Calculated properties

β-Ga2O3, vacancy–Zr defect pair (V_Ga–Zr_Ga), at Ga sites with 4 O neighbors (average 1.84 Å) and 4 O neighbors (average 1.84 Å), spin moment 1 μB in the -1 charge state and 0 μB in the -2 charge state, with the -1 charge state in a metastable structure; r²SCAN + one-dimensional multiphonon theory with HSE06 coupling (remark: it has rearranged away from the named sites; one charge is never the lowest (negative U); such values missed their lab check badly, and real capture can be far faster); direct multiphonon electron capture cross-section at 300 K, charge state -1 2.7e-20 cm²
pristine NiAl(110), ordered monolayer of the phosphonic acid C4H11O3P (R-PO(OH)2 → RPO3* + H2, R = butyl), 3.46 molecules/nm², 2 per cell; BEEF-vdW on rev-vdW-DF2 geometries (remark: this kind of calculation missed its lab check; such changes were mostly too negative; the molecules pull a cation off the surface, and may etch it); coating-induced work function change -1.65 eV